First-principles data

When a (11-20)-oriented LuKO2 surface in R-3m (d_slab = 10.1 Å) is calculated with HSE06, the surface energy σ is 1.18 J/m2.
We ran MACE-MPA-0 (machine-learned potential) on a (100)-oriented Zn5Ti2Si surface in Pbam (d_slab = 10.9 Å) and found that its surface energy σ is 1.71 J/m2.
When the (100) surface of Sc4SbTe3 in I4/mmm (5.8 Å film) is calculated with LDA (remark: doubtful: it includes the strain energy of another functional's geometry), the surface energy σ is 0.53 J/m2.
When a (001)-oriented ordered RuGe0.5Si0.5 surface in P21 (d_slab = 9.5 Å) is calculated with LDA (remark: doubtful: it includes the strain energy of another functional's geometry), the surface energy σ is 2.78 J/m2.
We ran r2SCAN on a (001)-oriented Ni3P surface in Cmcm (d_slab = 9.9 Å) and found that its surface energy σ is 2.13 J/m2.
We ran LDA on a (100)-oriented VTi2Si2Ge surface in Cmmm (d_slab = 10.6 Å) (remark: doubtful: it includes the strain energy of another functional's geometry) and found that its surface energy σ is 1.91 J/m2.
When a (11-20)-oriented AlGa4PSb4 surface in R3m (d_slab = 6.4 Å) is calculated with PET-OMAD-S (machine-learned potential), the surface energy σ is 0.54 J/m2.
We ran HSE03 on a (11-20)-oriented In5Te2SeS2 surface in R-3m (d_slab = 8.3 Å) (remark: doubtful: it includes the strain energy of another functional's geometry) and found that its surface energy σ is 0.16 J/m2.
We ran PET-MAD-S 1.6 (machine-learned potential) on the (101) surface of NaPoSe2 in I41/amd (5.3 Å film) and found that its surface energy σ is 0.30 J/m2.
When a (001)-oriented W6Ta5Ti surface in Immm (d_slab = 20.3 Å) is calculated with EAM (force field), the surface energy σ is 2.28 J/m2.
We ran Stillinger-Weber (force field) on a (100)-oriented Hg3SSe2 surface in Cmc21 (d_slab = 12.8 Å) and found that its surface energy σ is 0.54 J/m2.
We ran HSE06 on a (010)-oriented Al4CuPdY2 surface in Amm2 (d_slab = 4.2 Å) (remark: doubtful: it includes the strain energy of another functional's geometry) and found that its surface energy σ is 1.50 J/m2.
We ran HSE12 on a (10-10)-oriented InCuPd2Sc4 surface in R-3m (d_slab = 4.1 Å) (remark: doubtful: it includes the strain energy of another functional's geometry) and found that its surface energy σ is 1.41 J/m2.
When a (010)-oriented Al2Ga3P4Sb surface in Cm (d_slab = 5.9 Å) is calculated with HSE06, the surface energy σ is 0.84 J/m2.
When the (110) surface of Cs2TaBr6 in Fm-3m (7.5 Å film) is calculated with rev-vdW-DF2 (remark: doubtful: it includes the strain energy of another functional's geometry), the surface energy σ is 0.20 J/m2.
When a (110)-oriented IrTi3 surface in Fm-3m (d_slab = 4.4 Å) is calculated with rev-vdW-DF2 (remark: doubtful: it includes the strain energy of another functional's geometry), the surface energy σ is 2.18 J/m2.
We ran PET-OMat-S (machine-learned potential) on a (001)-oriented Zn6Ni5Mn surface in Immm (d_slab = 16.9 Å) and found that its surface energy σ is 1.50 J/m2.
We ran HSE06 on a (010)-oriented Mo4W2Ta surface in Cm (d_slab = 4.7 Å) (remark: doubtful: it includes the strain energy of another functional's geometry) and found that its surface energy σ is 3.93 J/m2.
When a (101)-oriented IrZr2 surface in I4/mcm (d_slab = 10.6 Å) is calculated with r2SCAN, the surface energy σ is 1.88 J/m2.
We ran PET-MAD-S 1.6 (machine-learned potential) on the (110) surface of ZrTi2C3 in I4/mmm (6.7 Å film) and found that its surface energy σ is 1.81 J/m2.
We ran r2SCAN+D3(BJ)-ATM on the (100) surface of Rb2VCl3F in Immm (6.3 Å film) (remark: not the ground state) and found that its surface energy σ is 0.43 J/m2.
We ran HSE06 on a (110)-oriented ScMg4Ca3 surface in P4/mmm (d_slab = 5.3 Å) (remark: doubtful: it includes the strain energy of another functional's geometry) and found that its surface energy σ is 0.65 J/m2.
We ran LDA on a (001)-oriented Cr2As surface in P4/nmm (d_slab = 12.4 Å) (remark: doubtful: it includes the strain energy of another functional's geometry) and found that its surface energy σ is 1.31 J/m2.
We ran HISS on a (001)-oriented Cu2Pd6Ge surface in C2/m (d_slab = 15.4 Å) (remark: doubtful: it includes the strain energy of another functional's geometry) and found that its surface energy σ is 1.57 J/m2.
When the (11-20) surface of SrSnTeO6 in P312 (10.7 Å film) is calculated with HSE06, the surface energy σ is 1.26 J/m2.
When a (100)-oriented PdBaTe surface in I41md (d_slab = 9.2 Å) is calculated with r2SCAN, the surface energy σ is 0.77 J/m2.
We ran r2SCAN on a (001)-oriented SnRh8 surface in I4/mmm (d_slab = 5.8 Å) and found that its surface energy σ is 2.29 J/m2.
When a (111)-oriented Cu3Au-type Ni3Pt surface (d_slab = 6.2 Å) is calculated with MEAM (force field), the surface energy σ is 1.61 J/m2.
When a (10-10)-oriented Na3Ba3PBi2 surface in P-62m (d_slab = 21.7 Å) is calculated with HSE06, the surface energy σ is 0.58 J/m2.
When a (100)-oriented ordered Rb0.5Li0.5Cl surface in Cmcm (d_slab = 10.2 Å) is calculated with HSEsol (remark: doubtful: it includes the strain energy of another functional's geometry), the surface energy σ is 0.25 J/m2.
We ran LDA on the (100) surface of ScIrGa in Pnma (6.3 Å film) (remark: doubtful: it includes the strain energy of another functional's geometry) and found that its surface energy σ is 1.90 J/m2.
We ran HSE06 on the (110) surface of Ru2AlSi in P4/mmm (8.3 Å film) (remark: doubtful: it includes the strain energy of another functional's geometry) and found that its surface energy σ is 2.36 J/m2.